DFT results

When TiMoS2Te2 in #187 (+1.5% biaxial strain parallel to (0001)) is calculated with r²SCAN, the density of states within about 0.2 eV of the Fermi level is 0.648 states/eV per atom.